Computed values

beta-lanthanum disulfide, at 600 K | r2SCAN | median mean free path Λ of thermal energy carriers 9.9 nm | median group speed of heat-conducting phonon modes 2.6 km s⁻¹ | median relaxation time of heat-carrying phonons 4.0 ps
AgCrTe2 [#160], at 300 K | r2SCAN+rVV10 | median mean free path Λ of thermal energy carriers 81 nm | median group speed of heat-conducting phonon modes 1.6 km s⁻¹ | median relaxation time of heat-carrying phonons 50 ps
SrCaMgP2 [Cmc21], at 600 K | r2SCAN+rVV10 | median mean free path Λ of thermal energy carriers 16 nm | median group speed of heat-conducting phonon modes 2.9 km s⁻¹ | median relaxation time of heat-carrying phonons 5.0 ps
erbium cobaltite perovskite, at 600 K | r2SCAN+U | median mean free path Λ of thermal energy carriers 33 nm | median group speed of heat-conducting phonon modes 3.1 km s⁻¹ | median relaxation time of heat-carrying phonons 8.2 ps
double perovskite NaLa2TaO6, at 300 K | r2SCAN | median mean free path Λ of thermal energy carriers 27 nm | median group speed of heat-conducting phonon modes 2.5 km s⁻¹ | median relaxation time of heat-carrying phonons 9.3 ps
Cs3LaY2S6 [#12], at 300 K | r2SCAN+rVV10 | median mean free path Λ of thermal energy carriers 28 nm | median group speed of heat-conducting phonon modes 2.2 km s⁻¹ | median relaxation time of heat-carrying phonons 13 ps
Ca3Fe2N4 [#44], at 600 K | r2SCAN | median mean free path Λ of thermal energy carriers 6.9 nm | median group speed of heat-conducting phonon modes 2.9 km s⁻¹ | median relaxation time of heat-carrying phonons 2.3 ps
AgGaCr4Se8 [#216], at 600 K | r2SCAN | median mean free path Λ of thermal energy carriers 55 nm | median group speed of heat-conducting phonon modes 2.1 km s⁻¹ | median relaxation time of heat-carrying phonons 17 ps
Ca3Cr3N5 [#2], at 300 K | r2SCAN | median mean free path Λ of thermal energy carriers 34 nm | median group speed of heat-conducting phonon modes 3.5 km s⁻¹ | median relaxation time of heat-carrying phonons 7.9 ps
W2C (tungsten semicarbide) [#162], at 600 K | r2SCAN | median mean free path Λ of thermal energy carriers 18 nm | median group speed of heat-conducting phonon modes 1.9 km s⁻¹ | median relaxation time of heat-carrying phonons 12 ps
LaBiO3 [#148], at 300 K | r2SCAN | median mean free path Λ of thermal energy carriers 10 nm | median group speed of heat-conducting phonon modes 1.9 km s⁻¹ | median relaxation time of heat-carrying phonons 4.6 ps
Sr3Ni2O6 [R-3c], at 600 K | r2SCAN+U | median mean free path Λ of thermal energy carriers 15 nm | median group speed of heat-conducting phonon modes 3.4 km s⁻¹ | median relaxation time of heat-carrying phonons 4.2 ps
MgNi2IrO6 [R3], at 600 K | r2SCAN+U | median mean free path Λ of thermal energy carriers 25 nm | median group speed of heat-conducting phonon modes 3.3 km s⁻¹ | median relaxation time of heat-carrying phonons 7.1 ps
CaTiTeO6 [#149], at 600 K | r2SCAN | median mean free path Λ of thermal energy carriers 13 nm | median group speed of heat-conducting phonon modes 3.1 km s⁻¹ | median relaxation time of heat-carrying phonons 3.9 ps
SrHfTeO6 [#163], at 600 K | r2SCAN | median mean free path Λ of thermal energy carriers 15 nm | median group speed of heat-conducting phonon modes 2.4 km s⁻¹ | median relaxation time of heat-carrying phonons 5.6 ps
CuZn(OH)3Cl [P21/m], at 300 K | r2SCAN+rVV10 | median mean free path Λ of thermal energy carriers 33 nm | median group speed of heat-conducting phonon modes 2.6 km s⁻¹ | median relaxation time of heat-carrying phonons 12 ps
EuCuTeO6 [#163], at 600 K | r2SCAN | median mean free path Λ of thermal energy carriers 17 nm | median group speed of heat-conducting phonon modes 2.7 km s⁻¹ | median relaxation time of heat-carrying phonons 6.2 ps
BeAs2 [#15], at 600 K | r2SCAN | median mean free path Λ of thermal energy carriers 190 nm | median group speed of heat-conducting phonon modes 3.0 km s⁻¹ | median relaxation time of heat-carrying phonons 57 ps
Sr2PtRuO6 [#12], at 600 K | r2SCAN | median mean free path Λ of thermal energy carriers 18 nm | median group speed of heat-conducting phonon modes 3.0 km s⁻¹ | median relaxation time of heat-carrying phonons 5.6 ps
Ga2SeS2 [#44], at 600 K | r2SCAN | median mean free path Λ of thermal energy carriers 21 nm | median group speed of heat-conducting phonon modes 2.2 km s⁻¹ | median relaxation time of heat-carrying phonons 10 ps
LiMoO2(PO4) [#14], at 300 K | r2SCAN | median mean free path Λ of thermal energy carriers 7.7 nm | median group speed of heat-conducting phonon modes 2.7 km s⁻¹ | median relaxation time of heat-carrying phonons 2.7 ps
Sr5SnTe6 [C2/m], at 300 K | r2SCAN+rVV10 | median mean free path Λ of thermal energy carriers 28 nm | median group speed of heat-conducting phonon modes 1.7 km s⁻¹ | median relaxation time of heat-carrying phonons 13 ps
SnSiO3 [#148], at 600 K | r2SCAN+rVV10 | median mean free path Λ of thermal energy carriers 69 nm | median group speed of heat-conducting phonon modes 3.1 km s⁻¹ | median relaxation time of heat-carrying phonons 16 ps
Sr6Sc2Al4O15 [#5], at 300 K | r2SCAN | median mean free path Λ of thermal energy carriers 27 nm | median group speed of heat-conducting phonon modes 3.3 km s⁻¹ | median relaxation time of heat-carrying phonons 6.3 ps
Ag2InGaO4 [#164], at 300 K | r2SCAN | median mean free path Λ of thermal energy carriers 44 nm | median group speed of heat-conducting phonon modes 3.1 km s⁻¹ | median relaxation time of heat-carrying phonons 14 ps
CsTi2Cl7 [P21/m], at 600 K | r2SCAN+U+rVV10 | median mean free path Λ of thermal energy carriers 3.5 nm | median group speed of heat-conducting phonon modes 1.6 km s⁻¹ | median relaxation time of heat-carrying phonons 2.4 ps
Cd2SnSiAs4 [#82], at 300 K | r2SCAN+rVV10 | median mean free path Λ of thermal energy carriers 210 nm | median group speed of heat-conducting phonon modes 2.1 km s⁻¹ | median relaxation time of heat-carrying phonons 78 ps
rock-salt tantalum monocarbide [#225], at 300 K | r2SCAN | median mean free path Λ of thermal energy carriers 260 nm | median group speed of heat-conducting phonon modes 2.3 km s⁻¹ | median relaxation time of heat-carrying phonons 100 ps
Ni(ClO4)2 (nickel perchlorate) [#148], at 300 K | r2SCAN+rVV10 | median mean free path Λ of thermal energy carriers 13 nm | median group speed of heat-conducting phonon modes 2.8 km s⁻¹ | median relaxation time of heat-carrying phonons 4.1 ps
Ca2In2S5 [#164], at 600 K | r2SCAN+rVV10 | median mean free path Λ of thermal energy carriers 17 nm | median group speed of heat-conducting phonon modes 2.2 km s⁻¹ | median relaxation time of heat-carrying phonons 7.7 ps
spodiosite-type Ca2(AsO4)Cl, at 300 K | r2SCAN | median mean free path Λ of thermal energy carriers 8.1 nm | median group speed of heat-conducting phonon modes 2.6 km s⁻¹ | median relaxation time of heat-carrying phonons 3.2 ps
Bi2Te2S [#11], at 300 K | r2SCAN+rVV10 | median mean free path Λ of thermal energy carriers 3.8 nm | median group speed of heat-conducting phonon modes 1.2 km s⁻¹ | median relaxation time of heat-carrying phonons 3.4 ps